DFT results

## barium calcium telluride (BaCa2Te3) [P-3m1], p-type transport
r²SCAN + SOC results
maximum PF/τ at room temperature: 4.9 ×10¹⁰ W/(m K² s)
maximum PF/τ at 600 K: 13 ×10¹⁰ W/(m K² s)
maximum PF/τ at 900 K: 20 ×10¹⁰ W/(m K² s)

## silver aluminum fluoride (Ag2AlF5) [Immm], p-type transport
HSE06 + SOC results
remark: The holes are so heavy that they may hop rather than move in bands, which the calculation assumes
maximum PF/τ at room temperature: 9.1 ×10¹⁰ W/(m K² s)
maximum PF/τ at 600 K: 15 ×10¹⁰ W/(m K² s)
maximum PF/τ at 900 K: 17 ×10¹⁰ W/(m K² s)

## ordered In0.5Al0.5Se [C2/c], n-type carriers
r²SCAN + SOC results
remark: The undoped crystal's own electrons and holes change the coefficient by 10 μV/K or more up to 10¹⁸ per cm³ at 600 K and up to 10¹⁹ at 900 K, and the second set's often at heavier doping and lower temperature too. Those values hang on the gap, and on giving electrons and holes the same relaxation time. r2SCAN usually makes a gap too narrow. HSE06 gives these bands a gap of 0.56 eV
maximum PF/τ at 600 K with a Seebeck coefficient of at least 100 μV/K in magnitude: 8.7 ×10¹⁰ W/(m K² s)
maximum PF/τ at 900 K with a Seebeck coefficient of at least 100 μV/K in magnitude: 19 ×10¹⁰ W/(m K² s)

## SrMgH4 [Cmc21], electrons
r²SCAN + SOC results
maximum PF/τ at room temperature: 12 ×10¹⁰ W/(m K² s)
maximum PF/τ at 600 K: 28 ×10¹⁰ W/(m K² s)
maximum PF/τ at 900 K: 43 ×10¹⁰ W/(m K² s)

## HfW2O8 [P-3m1], electrons
HSE06 + SOC results
maximum PF/τ at room temperature: 5.9 ×10¹⁰ W/(m K² s)
maximum PF/τ at 600 K: 19 ×10¹⁰ W/(m K² s)
maximum PF/τ at 900 K: 35 ×10¹⁰ W/(m K² s)

## scheelite thorium germanate, n-type carriers
r²SCAN + SOC results
maximum PF/τ at room temperature: 12 ×10¹⁰ W/(m K² s)
maximum PF/τ at 600 K: 22 ×10¹⁰ W/(m K² s)
maximum PF/τ at 900 K: 29 ×10¹⁰ W/(m K² s)

## BaSrMgAs2 [Cmc21], electrons
r²SCAN + SOC results
maximum PF/τ at room temperature with a Seebeck coefficient of at least 100 μV/K in magnitude: 3.6 ×10¹⁰ W/(m K² s)
maximum PF/τ at 600 K with a Seebeck coefficient of at least 100 μV/K in magnitude: 10 ×10¹⁰ W/(m K² s)
maximum PF/τ at 900 K with a Seebeck coefficient of at least 100 μV/K in magnitude: 24 ×10¹⁰ W/(m K² s)

## In2Te2S [I41md], p-type transport
HSE06 + SOC results
maximum PF/τ at room temperature: 21 ×10¹⁰ W/(m K² s)
maximum PF/τ at 600 K: 51 ×10¹⁰ W/(m K² s)
maximum PF/τ at 900 K: 71 ×10¹⁰ W/(m K² s)